| compound | symmetry | case | functional | volume per atom [Å^3/atom] |
|---|---|---|---|---|
| tetragonal La6Sn3O2 | I4/mmm | (001) in-plane biaxial strain of +1.6% | PBEsol | 28.7 |